| Formula | Space group | System | Method | Remark | Highest zone-center phonon frequency [cm⁻¹] | lab value |
|---|---|---|---|---|---|---|
| Ni5B2 | Cmmm | - | DFT-PBEsol | without LO-TO splitting | 653 | - |
| Sc4SiGeTe2 | P2/m | - | MACE-MPA-0 (machine-learned potential) | without LO-TO splitting | 302 | - |
| Cs2NaP | P63/mmc | - | vdW-DF3-opt2 | without LO-TO splitting | 176 | - |
| Cd2PtO4 | Cmmm | - | BEEF-vdW | without LO-TO splitting | 516 | - |
| MoPt3Si5 | P3m1 | - | PET-OMat-S (machine-learned potential) | without LO-TO splitting | 364 | - |
| alpha-cristobalite GeO2 | - | - | DFT-HSE06 | without LO-TO splitting | 980 | GeO2 (rutile, P42/mnm): highest zone-centre phonon 870 cm⁻¹ (B2g Raman) |
| Zr5As4 | P6_3/mcm | - | PET-MAD-S 1.6 (machine-learned potential) | without LO-TO splitting | 288 | - |
| SrAg2Sn3 | P6/mmm | - | PET-OMat-S (machine-learned potential) | without LO-TO splitting | 153 | - |
| α-UH2O4 | - | (100) in-plane biaxial strain of +2% | DFT-PBEsol | without LO-TO splitting | 3294 | - |
| C10H2F4O2S | P-1 | external pressure of 4 GPa | r2SCAN+D3(BJ) | without LO-TO splitting | 3339 | - |
| Sc2NiVO6 | R3 | - | MACE-MPA-0 (machine-learned potential) | without LO-TO splitting | 638 | - |
| Nb3MoC4 | I4/mmm | - | PET-MAD-S 1.6 (machine-learned potential) | without LO-TO splitting | 551 | - |
| MoIrCo5Al | Amm2 | - | MACE-MPA-0 (machine-learned potential) | without LO-TO splitting | 319 | - |
| Sr2PdLi | P4/mmm | - | PET-MAD-S 1.6 (machine-learned potential) | without LO-TO splitting | 231 | - |
| Sc4ZnCuGa2 | P4/mmm | - | SevenNet-0 (machine-learned potential) | without LO-TO splitting | 193 | - |
| Mg5Hg2Se7 | R3m | - | PET-OMat-S (machine-learned potential) | without LO-TO splitting | 304 | - |
| CaIn3 | Pm-3m | - | WC | without LO-TO splitting | 182 | - |
| Ge2Hg2STe3 | P4/mmm | - | SevenNet-0 (machine-learned potential) | without LO-TO splitting | 158 | - |
| Ag2ScAlO4 | R-3m | - | SevenNet-l3i5 (machine-learned potential) | without LO-TO splitting | 672 | - |
| Al8PAs3Sb4 | C2 | - | DFT-PBEsol | without LO-TO splitting | 391 | - |
| C4H12Br4CuN2 | C2/c | external pressure of 9 GPa | SevenNet-0+D3(BJ) (machine-learned potential) | doubtful: it relaxed to a cell whose proportions differ from the given one's by over 8%; without LO-TO splitting | 3124 | - |
| PtIr2Ge4 | R-3m | - | MACE-MPA-0 (machine-learned potential) | without LO-TO splitting | 206 | - |
| Pt2Pd3Ni3 | Pmmm | - | EAM (force field) | without LO-TO splitting | 248 | - |
| CH3F2NOS | P-1 | - | rVV10 | without LO-TO splitting | 3067 | - |